Simulation summary

Formula	Space group	Functional	V/N [Å³ per atom]
Ti<sub>3</sub>ScN<sub>4</sub>	Cmmm	LDA	9.4